Within DFT (LDA), a neutral interstitial Li atom in CsMnTe2 (cesium manganese telluride) (P-1) (vs. pure elements, 32 atoms/cell) (remark: doubtful: it includes the strain energy of another functional's geometry) is found to have a defect formation energy of -1.0 eV.
A neutral interstitial O atom in Ca-Au-Ga-Al compound Ca2Au3Ga4Al (P-4m2) (vs. pure elements, 30 atoms/cell) was studied in DFT-PBEsol, where its defect formation energy equals -3.1 eV.
A neutral S vacancy (site 1 of 6) in HfSnPtS6 (P3m1) (36-atom cell, from the pure elements) was studied in rVV10, where its defect formation energy equals 2.2 eV.
A neutral Se-site vacancy (site 2 of 5) in ordered GaSe0.625S0.375 (P3m1) (vs. pure elements, 48 atoms/cell) was studied in r²SCAN+D3(BJ), where its defect formation energy equals 3.0 eV.